Q: What does ωB97X-D3(BJ) give for gaseous SeH(OtBu)⁺ (doublet, cation of: (tert-butoxo)hydridoselenium) (remark: the ion is at best metastable)?
A: The zero-point energy is 3.658 eV.

Task: estimate the HSE06 on r²SCAN geometries result for an In atom (bonded to 5 O; 2.72 Å from the defect) at interstitial H (charge +1; as a hydroxyl; nearest metals Ga at 2.4 Å, In at 2.7 Å, Zn at 2.9 Å, In at 2.9 Å and Zn at 3.2 Å) in low-density a-InGaZnO₄ model with ρ = 4.75 g·cm⁻³ (remark: such values missed their lab check, which had only other elements; a learned potential made the glass).
Answer: quadrupole coupling C_Q of ¹¹⁵In -222 MHz

Task: estimate the RPBE on rescaled r²SCAN geometries result for a free-standing 0.44 nm thick (0001) film of TaSi2 (P6222) (2 atomic layers, 300 K, current along [10-10]) (remark: not checked against measurements).
Answer: ballistic conductance per width 4.81 G₀/nm, ballistic conductance per cross-sectional area 0.845 ×10¹⁵ S/m², ratio to the bulk's ballistic conductance per area 2.39 and ratio to the bulk's conductivity (at the same constant relaxation time) 3.06

Q: What does r2SCAN meta-GGA give for polar orthorhombic Hf₀.₅Zr₀.₅O₂ (space group 29) with cation-site Mg at 6.25% and compensating O vacancies on 3.12% of the O sublattice (single-domain (001) epitaxial film at 0% in-plane biaxial strain, single Hf₁₅Zr₁₅Mg₂O₆₂ SQS, 1 ∥ long axis, 3 ∥ polarization defined relative to the fluorite phase) (remark: not checked against measurements)?
A: The elastic constant C11 is 338 GPa, the elastic constant C22 is 382 GPa, the elastic constant C33 is 393 GPa, the elastic constant C23 is 129 GPa, the elastic constant C13 is 101 GPa and the elastic constant C12 is 133 GPa.

Task: estimate the rev-vdW-DF2 result for the reaction BF2* → BF* + F* on Mo(321).
Answer: F-B distance in the transition state (breaking bond) 1.65 Å, magnitude of the transition state's imaginary frequency (rigid slab) 176 cm-1, net Bader charge on the adsorbate in the transition state -0.91 e and zero-point correction to the forward barrier -0.04 eV

Q: What does RPBE-D3//r²SCAN+rVV10 give for GaMe3 adsorbed on fluorinated bixbyite Y2O3(111), with 3.1 bridging F per nm² (undissociated, 0.52 molecules/nm²) (remark: not checked against measurements)?
A: The adsorption energy (negative if bound) is -1.35 eV.

Task: estimate the LAK on r²SCAN geometries result for an O atom (bonded to 1 In and 3 Zn; 3.19 Å from the defect) at interstitial H (charge -1; as H on metal; nearest metals Zn at 1.6 Å, Zn at 1.7 Å, Zn at 2.7 Å, Zn at 2.8 Å and In at 2.8 Å) in a-InZnO (In:Zn = 1:5) (remark: such values missed their lab check; a learned potential made the glass; usually not the lowest form at this charge).
Answer: quadrupole coupling C_Q of ¹⁷O -1.07 MHz

Task: estimate the rev-vdW-DF2//r²SCAN+rVV10 result for tBuOH adsorbed on bare monoclinic HfO2(-111) (coverage 0.76 per nm², intact) (remark: at best metastable, as a reacted form is lower in r2SCAN+rVV10).
Answer: adsorption energy (negative if bound) -1.48 eV

Task: estimate the rev-vdW-DF2 result for Al(acac)I2 adsorbed on Al/Ni-terminated NiAl(110) (acac: acetylacetonate) (remark: this method missed its lab check on binding energies).
Answer: harmonic free energy of adsorption at 10 Pa (200 °C) 0.54 eV, harmonic free energy of adsorption at 10 Pa (300 °C) 0.89 eV and harmonic free energy of adsorption at 10 Pa (400 °C) 1.22 eV

Task: estimate the r2SCAN meta-GGA result for a Ga vacancy defect in monoclinic gallia (4-fold O-coordinated Ga site, mean distance 1.84 Å, total magnetic moment 2 μB for q = -1 and 1 μB for q = -2, metastable configuration for q = -2) (remark: one charge is never the lowest (negative U); the host also self-traps holes; such energies were too low in their lab check).
Answer: vertical emission energy if radiative (hole capture at charge -2) 0.47 eV and vertical photoionization energy (hole release from charge -1) 2.14 eV

Q: What does DFT-LDA give for polar orthorhombic (Pca21) HfO₂ with Lu on 6.25% of the cation sites and Ta on 6.25% of the cation sites (zero stress, single Hf₂₈Lu₂Ta₂O₆₄ SQS cell, homogeneous polarization switching with polar and spacer layers interchanged) (remark: not checked against measurements)?
A: The energy of the reversed state relative to the start, with the dopants left in place is -1.1 meV per formula unit and the spontaneous polarization (half the charge switched along c) is 56.8 μC/cm².

Task: estimate the DD-RSH-CAM result for Ba on Al's site in wurtzite AlN (P63mc) (remark: this charge state isn't settled).
Answer: distance from the Ba atom to its nearest neighbour, N (charge +3) 2.36 Å and displacement of the Ba atom from the lattice site (charge +3) 0.02 Å

Task: estimate the B3LYP-D4/C-PCM with no outer waters result for the [Fe(CH₃N₅)(OH)(H₂O)₄]²⁺ complex in water (octahedral, sextet, ligand bound by 1 ring N, protonated at ring N; ligand, in any protonation state: 5-aminotetrazolate).
Answer: highest harmonic wavenumber 3812 cm-1

Task: estimate the detailed balance with unit sticking on RPBE//rev-vdW-DF2 result for Al(CH₃CH(CH₂)CH₃)Cl₂ adsorbed at the Al/Ir-terminated (110) face of IrAl (remark: the same calculation in rev-vdW-DF2 missed its lab check on binding energies).
Answer: log10 of the desorption rate constant in s⁻¹ (200 °C) 10.6, log10 of the desorption rate constant in s⁻¹ (300 °C) 11.9 and log10 of the desorption rate constant in s⁻¹ (400 °C) 12.8

Task: estimate the r²SCAN + T-matrix and Boltzmann transport result for W at the C position in zinc-blende silicon carbide (q = +4, W relaxed off-site to a vacancy–interstitial-like geometry, no electron–phonon scattering, defect density 1e20 cm⁻³) (remark: this method missed its lab check on dopants that give free carriers; may not be converged in the phonon mesh).
Answer: lattice thermal conductivity at 300 K (with only the defect's mass change) 168 W/(m K)

Task: estimate the B2GP-PLYP-D3(BJ)//ωB97X-D3(BJ) result for gaseous RuS⁺ (sextet, cation of: ruthenium monosulfide) (remark: the doublet is spin-contaminated, so the true gap may differ much; a ground state's spin is unsure).
Answer: electronic energy of the doublet relative to the sextet 0.70 eV